Simulation summary

We ran HSE06 on r2SCAN geometries on interstitial sulfur atom at a 90° Shockley partial dislocation in cubic silicon [Fd3̄m] (Burgers vector 1/6⟨112⟩, line along ⟨110⟩, glide plane (111), core structure: glide set, with the single-period reconstruction, one defect per 15.4 Å of line) (remark: the same calculation in r2SCAN missed its lab check) and found that its binding energy to the dislocation (positive if they attract, charge 0) is 1.69 eV.
When Mg on Zr's site at the prismatic ⟨a⟩ edge dislocation in Zr [P63/mmc] (Burgers vector 1/3⟨11-20⟩, line along [0001], glide plane (1-100), one defect per 10.2 Å of line) is calculated with r2SCAN on PBEsol geometries (remark: this method missed its lab check in other metals), the binding energy to the dislocation (positive if they attract) is 0.14 eV.
When Al on Si's site at the Si core of the Frank partial of vacancy type in SiC [P63mc] (4H polytype, Burgers vector 1/4[0001], line along ⟨11-20⟩, fault plane (0001), lowest core structure found, one defect per 12.3 Å of line) is calculated with dielectric-dependent r2SCAN hybrid on r2SCAN geometries (remark: the same calculation in r2SCAN missed its lab check in Si; the clean core has a lower form, which was corrected for), the binding energy to the dislocation (positive if they attract, Fermi level at mid-gap, charge 0 at the core and -1 in the bulk) is 0.73 eV.
When Te on Ge's site at the Lomer edge dislocation in Ge [Fd-3m] (Burgers vector 1/2⟨110⟩, line along ⟨110⟩, glide plane (001), core structure: 5/7 ring, one defect per 16.1 Å of line) is calculated with HSE06 on r2SCAN geometries (remark: the same calculation in r2SCAN missed its lab check in Si; an electronic state is unsure; the crystal between the cell's cores is strongly sheared), the binding energy to the dislocation (positive if they attract, Fermi level 12% of the way up the gap, charge +1 at the core and +2 in the bulk) is 0.57 eV and the binding energy to the dislocation (positive if they attract, charge +1) is 1.07 eV.
We ran RPBE on PBEsol geometries on a single Ta vacancy at the (1/2)a⟨111⟩ edge dislocation in cubic tantalum [Im3̄m] (Burgers vector b = 1/2⟨111⟩, ξ = ⟨112⟩, glide on (110), linear defect density of 1 per 8.0 Å) (remark: the same calculation in r2SCAN missed its lab check) and found that its binding energy to the dislocation (positive if they attract) is 1.80 eV.
We ran DFT-r2SCAN on Al-site In at the 30° As-core Shockley partial in cubic aluminum arsenide [F4̄3m] (Burgers vector 1/6⟨112⟩, line along ⟨110⟩, glide plane (111), core structure: glide set, with its core atoms paired along the line, one defect per 16.1 Å of line) (remark: this method missed its lab check in Si) and found that its binding energy to the dislocation (positive if they attract, charge 0) is 0.19 eV.
When substitutional P on the B site at the B-core 30° Shockley partial in cubic boron arsenide [F4̄3m] (Burgers vector 1/6⟨112⟩, line along ⟨110⟩, glide plane (111), core structure: glide set, with its core atoms paired along the line, one defect per 13.5 Å of line) is calculated with DFT-r2SCAN (remark: this method missed its lab check in Si; includes the potential of a charged line, which depends on the cell), the binding energy to the dislocation (positive if they attract, charge +2) is 1.65 eV and the binding energy to the dislocation (positive if they attract, charge +1) is 1.75 eV.
When interstitial Ni at the perfect screw dislocation in GaP [F-43m] (Burgers vector 1/2⟨110⟩, line along ⟨110⟩, core structure: glide set, reconstructed with a double period, one defect per 15.4 Å of line) is calculated with dielectric-dependent r2SCAN hybrid on r2SCAN geometries (remark: the same calculation in r2SCAN missed its lab check in Si), the binding energy to the dislocation (positive if they attract, charge 0) is 1.26 eV.
When interstitial F at the Ga-core 90° Lomer dislocation in cubic gallium arsenide [F4̄3m] (Burgers vector 1/2⟨110⟩, line along ⟨110⟩, glide plane (001), core structure: 5/7 ring, one defect per 16.0 Å of line) is calculated with HSE06 on r2SCAN geometries (remark: the same calculation in r2SCAN missed its lab check in Si; includes the potential of a charged line, which depends on the cell; the crystal between the cell's cores is strongly sheared), the binding energy to the dislocation (positive if they attract, Fermi level 0.28 eV above the valence band) is 2.68 eV and the binding energy to the dislocation (positive if they attract, Fermi level 0.69 eV above the valence band) is 1.86 eV.
When Zn on Ga's site at the Sb core of the 30° Shockley partial in GaSb [F-43m] (Burgers vector 1/6⟨112⟩, line along ⟨110⟩, glide plane (111), core structure: glide set, with its core atoms paired along the line, one defect per 17.3 Å of line) is calculated with HSE06 on r2SCAN geometries (remark: the same calculation in r2SCAN missed its lab check in Si; includes the potential of a charged line, which depends on the cell; an electronic state is unsure), the binding energy to the dislocation (positive if they attract, charge -1) is 0.29 eV.
We ran HSE06 on r2SCAN geometries on Zn-site Cu at the 30° S-core Shockley partial in cubic zinc sulfide [F4̄3m] (Burgers vector 1/6⟨112⟩, line along ⟨110⟩, glide plane (111), core structure: glide set, unreconstructed, one defect per 15.2 Å of line) (remark: the same calculation in r2SCAN missed its lab check in Si) and found that its binding energy to the dislocation (positive if they attract, charge 0) is 0.37 eV.
We ran DFT-r2SCAN on interstitial H at the threading screw (c-type) dislocation in hexagonal aluminum nitride [P6₃mc] (b = [0001], u = [0001], lowest-energy core of those found, linear defect density 1/(10.0 Å)) (remark: this method missed its lab check in Si) and found that its binding energy to the dislocation (positive if they attract, charge +1) is 2.38 eV, its binding energy to the dislocation (positive if they attract, charge 0) is 3.13 eV and its binding energy to the dislocation (positive if they attract, charge -1) is 2.49 eV.
When Mg on Ga's site at the threading edge (a-type) dislocation in GaN [P63mc] (Burgers vector 1/3⟨11-20⟩, line along [0001], glide plane (1-100), core structure: 8 ring, one defect per 10.4 Å of line) is calculated with DFT-r2SCAN (remark: this method missed its lab check in Si; the clean core has a lower form, which was corrected for), the binding energy to the dislocation (positive if they attract, Fermi level 0.5 eV above the valence band) is 1.18 eV and the binding energy to the dislocation (positive if they attract, Fermi level 2.03 eV above the valence band) is 1.09 eV.